Computed values

Within RS-DDH, CsCrSe<sub>2</sub> (cesium chromium selenide) [#166] is found to have a calculated widest gap near the Fermi level of 1.670 eV, a calculated gap between filled and empty levels of 1.670 eV and a largest spin moment on one atom of 3.219 μB.